Computed values

compound, symmetry, case, method, result
Lu2S3 (lutetium sulfide), "R-3c, No. 167", T/K = 600, DFT-r2SCAN, size of cubic forces relative to harmonic forces in per cent for classical thermal motion 26; Γ_4ph as a percentage of Γ_total for heat-carrying phonons 11; Wigner coherence term as a percentage of total κL 6
SrMg2BiSb (strontium magnesium bismuth antimonide), "P3m1, No. 156", free holes, HSE06 with spin–orbit coupling, maximum S²σ/τ at 300 K 3.8 ×10¹⁰ W/(m K² s); maximum S²σ/τ at 600 K 12 ×10¹⁰ W/(m K² s); maximum S²σ/τ at 900 K 21 ×10¹⁰ W/(m K² s)